DFT results

Task: estimate the r²SCAN result for GaNiPtSc (P-6m2, No. 187).
Answer: absorption cross section per particle volume (C_abs/V) for a small sphere immersed in water, 400 to 700 nm 18 μm²/μm³ and absorption cross section per particle volume (C_abs/V) for a small sphere immersed in water, 700 to 1350 nm 5.9 μm²/μm³

Q: What does r²SCAN give for YRu2IrC (P4/mmm)?
A: The absorption cross section per particle volume (C_abs/V) for a small sphere immersed in water, 400 to 700 nm is 9.3 μm²/μm³ and the absorption cross section per particle volume (C_abs/V) for a small sphere immersed in water, 700 to 1350 nm is 5.7 μm²/μm³.

Task: estimate the r²SCAN result for Mg3Pd2Sr4 (C2/m, No. 12).
Answer: absorption cross section per particle volume (C_abs/V) for a small sphere immersed in water, 400 to 700 nm 45 μm²/μm³ and absorption cross section per particle volume (C_abs/V) for a small sphere immersed in water, 700 to 1350 nm 5.8 μm²/μm³

Task: estimate the r²SCAN+rVV10 result for SrTe3 (P4/mmm).
Answer: absorption cross section per particle volume (C_abs/V) for a small sphere immersed in water, 400 to 700 nm 76 μm²/μm³ and absorption cross section per particle volume (C_abs/V) for a small sphere immersed in water, 700 to 1350 nm 0.89 μm²/μm³

Q: What does r²SCAN give for Mg12Y (I4/mmm, No. 139)?
A: The absorption cross section per particle volume (C_abs/V) for a small sphere immersed in water, 400 to 700 nm is 8.4 μm²/μm³ and the absorption cross section per particle volume (C_abs/V) for a small sphere immersed in water, 700 to 1350 nm is 2.4 μm²/μm³.

Q: What does r²SCAN give for ordered Ti2Ga0.5Al2.5 (P4/m, No. 83)?
A: The absorption cross section per particle volume (C_abs/V) for a small sphere immersed in water, 400 to 700 nm is 15 μm²/μm³ and the absorption cross section per particle volume (C_abs/V) for a small sphere immersed in water, 700 to 1350 nm is 5.2 μm²/μm³.

Task: estimate the r²SCAN result for Sc3Mg2Rh (Cmmm).
Answer: absorption cross section per particle volume (C_abs/V) for a small sphere immersed in water, 400 to 700 nm 23 μm²/μm³ and absorption cross section per particle volume (C_abs/V) for a small sphere immersed in water, 700 to 1350 nm 5.8 μm²/μm³

Q: What does r²SCAN+rVV10 give for tantalum diselenide (P6_3mc, No. 186)?
A: The absorption cross section per particle volume (C_abs/V) for a small sphere immersed in water, 400 to 700 nm is 24 μm²/μm³ and the absorption cross section per particle volume (C_abs/V) for a small sphere immersed in water, 700 to 1350 nm is 5.6 μm²/μm³.

Q: What does r²SCAN give for Cu12Sr2Zn5 (R-3m, No. 166)?
A: The absorption cross section per particle volume (C_abs/V) for a small sphere immersed in water, 400 to 700 nm is 23 μm²/μm³ and the absorption cross section per particle volume (C_abs/V) for a small sphere immersed in water, 700 to 1350 nm is 2.1 μm²/μm³.

Q: What does r²SCAN give for AuZnGa2 (P21/m)?
A: The absorption cross section per particle volume (C_abs/V) for a small sphere immersed in water, 400 to 700 nm is 8.1 μm²/μm³ and the absorption cross section per particle volume (C_abs/V) for a small sphere immersed in water, 700 to 1350 nm is 2.9 μm²/μm³.

Task: estimate the r²SCAN+rVV10 result for BaRhSb (P2_1/c, No. 14).
Answer: absorption cross section per particle volume (C_abs/V) for a small sphere immersed in water, 400 to 700 nm 20 μm²/μm³ and absorption cross section per particle volume (C_abs/V) for a small sphere immersed in water, 700 to 1350 nm 6.5 μm²/μm³

Q: What does r²SCAN give for AlCaFe2 (Pmma, No. 51)?
A: The absorption cross section per particle volume (C_abs/V) for a small sphere immersed in water, 400 to 700 nm is 20 μm²/μm³ and the absorption cross section per particle volume (C_abs/V) for a small sphere immersed in water, 700 to 1350 nm is 6.6 μm²/μm³.

Task: estimate the r²SCAN result for Zr2Pd2Al (C2/c).
Answer: absorption cross section per particle volume (C_abs/V) for a small sphere immersed in water, 400 to 700 nm 18 μm²/μm³ and absorption cross section per particle volume (C_abs/V) for a small sphere immersed in water, 700 to 1350 nm 4.7 μm²/μm³

Q: What does r²SCAN give for Au4Ge2Y3 (C2/m, No. 12)?
A: The absorption cross section per particle volume (C_abs/V) for a small sphere immersed in water, 400 to 700 nm is 21 μm²/μm³ and the absorption cross section per particle volume (C_abs/V) for a small sphere immersed in water, 700 to 1350 nm is 4.6 μm²/μm³.

Q: What does r²SCAN give for Ge2Ni9Sb (P4/mmm, No. 123)?
A: The absorption cross section per particle volume (C_abs/V) for a small sphere immersed in water, 400 to 700 nm is 19 μm²/μm³ and the absorption cross section per particle volume (C_abs/V) for a small sphere immersed in water, 700 to 1350 nm is 2.5 μm²/μm³.

Task: estimate the r²SCAN result for Gd2SnH2 (I4/mmm).
Answer: absorption cross section per particle volume (C_abs/V) for a small sphere immersed in water, 400 to 700 nm 13 μm²/μm³ and absorption cross section per particle volume (C_abs/V) for a small sphere immersed in water, 700 to 1350 nm 5.2 μm²/μm³

Q: What does r²SCAN give for Ir2SiSr2 (C2/c, No. 15)?
A: The absorption cross section per particle volume (C_abs/V) for a small sphere immersed in water, 400 to 700 nm is 14 μm²/μm³ and the absorption cross section per particle volume (C_abs/V) for a small sphere immersed in water, 700 to 1350 nm is 5.7 μm²/μm³.

Task: estimate the r²SCAN+rVV10 result for InSe4Ta2 (Imm2, No. 44).
Answer: absorption cross section per particle volume (C_abs/V) for a small sphere immersed in water, 400 to 700 nm 8.1 μm²/μm³ and absorption cross section per particle volume (C_abs/V) for a small sphere immersed in water, 700 to 1350 nm 3.5 μm²/μm³

Task: estimate the r²SCAN result for BSc6Se5 (C2/m, No. 12).
Answer: absorption cross section per particle volume (C_abs/V) for a small sphere immersed in water, 400 to 700 nm 15 μm²/μm³ and absorption cross section per particle volume (C_abs/V) for a small sphere immersed in water, 700 to 1350 nm 13 μm²/μm³

Task: estimate the r²SCAN+rVV10 result for As2BaZn (I4/mmm, No. 139).
Answer: absorption cross section per particle volume (C_abs/V) for a small sphere immersed in water, 400 to 700 nm 9.9 μm²/μm³ and absorption cross section per particle volume (C_abs/V) for a small sphere immersed in water, 700 to 1350 nm 15 μm²/μm³

Q: What does r²SCAN give for Co4NbSc3 (I4/mmm, No. 139)?
A: The absorption cross section per particle volume (C_abs/V) for a small sphere immersed in water, 400 to 700 nm is 10 μm²/μm³ and the absorption cross section per particle volume (C_abs/V) for a small sphere immersed in water, 700 to 1350 nm is 5.8 μm²/μm³.

Task: estimate the r²SCAN result for Rh3Si2Y (Imma, No. 74).
Answer: absorption cross section per particle volume (C_abs/V) for a small sphere immersed in water, 400 to 700 nm 17 μm²/μm³ and absorption cross section per particle volume (C_abs/V) for a small sphere immersed in water, 700 to 1350 nm 4.9 μm²/μm³

Q: What does r²SCAN give for CaMnRhSi2 (I-4m2, No. 119)?
A: The absorption cross section per particle volume (C_abs/V) for a small sphere immersed in water, 400 to 700 nm is 17 μm²/μm³ and the absorption cross section per particle volume (C_abs/V) for a small sphere immersed in water, 700 to 1350 nm is 6.4 μm²/μm³.

Q: What does r²SCAN give for CaYCo4 (F-43m)?
A: The absorption cross section per particle volume (C_abs/V) for a small sphere immersed in water, 400 to 700 nm is 19 μm²/μm³ and the absorption cross section per particle volume (C_abs/V) for a small sphere immersed in water, 700 to 1350 nm is 3.9 μm²/μm³.

Q: What does r²SCAN+rVV10 give for BiSe6Sn5 (C2/m, No. 12)?
A: The absorption cross section per particle volume (C_abs/V) for a small sphere immersed in water, 400 to 700 nm is 9.0 μm²/μm³ and the absorption cross section per particle volume (C_abs/V) for a small sphere immersed in water, 700 to 1350 nm is 3.2 μm²/μm³.

Task: estimate the r²SCAN result for NbCr2P (Cmcm).
Answer: absorption cross section per particle volume (C_abs/V) for a small sphere immersed in water, 400 to 700 nm 12 μm²/μm³ and absorption cross section per particle volume (C_abs/V) for a small sphere immersed in water, 700 to 1350 nm 4.5 μm²/μm³

Task: estimate the r²SCAN result for Au5Cu (Cmmm, No. 65).
Answer: absorption cross section per particle volume (C_abs/V) for a small sphere immersed in water, 400 to 700 nm 31 μm²/μm³ and absorption cross section per particle volume (C_abs/V) for a small sphere immersed in water, 700 to 1350 nm 0.96 μm²/μm³

Task: estimate the r²SCAN result for Ag3Au4Ca2 (Fmmm, No. 69).
Answer: absorption cross section per particle volume (C_abs/V) for a small sphere immersed in water, 400 to 700 nm 32 μm²/μm³ and absorption cross section per particle volume (C_abs/V) for a small sphere immersed in water, 700 to 1350 nm 4.4 μm²/μm³

Task: estimate the r²SCAN result for Ga2LaNiRh (P4/nmm, No. 129).
Answer: absorption cross section per particle volume (C_abs/V) for a small sphere immersed in water, 400 to 700 nm 18 μm²/μm³ and absorption cross section per particle volume (C_abs/V) for a small sphere immersed in water, 700 to 1350 nm 5.2 μm²/μm³

Q: What does r²SCAN give for Nb2PtS5 (C2/m, No. 12)?
A: The absorption cross section per particle volume (C_abs/V) for a small sphere immersed in water, 400 to 700 nm is 8.6 μm²/μm³ and the absorption cross section per particle volume (C_abs/V) for a small sphere immersed in water, 700 to 1350 nm is 5.7 μm²/μm³.

Task: estimate the r²SCAN+rVV10 result for AuBa2Bi4Pd3 (P-4m2, No. 115).
Answer: absorption cross section per particle volume (C_abs/V) for a small sphere immersed in water, 400 to 700 nm 24 μm²/μm³ and absorption cross section per particle volume (C_abs/V) for a small sphere immersed in water, 700 to 1350 nm 7.9 μm²/μm³

Q: What does r²SCAN give for Ni5TeZn (P4/mmm, No. 123)?
A: The absorption cross section per particle volume (C_abs/V) for a small sphere immersed in water, 400 to 700 nm is 20 μm²/μm³ and the absorption cross section per particle volume (C_abs/V) for a small sphere immersed in water, 700 to 1350 nm is 3.2 μm²/μm³.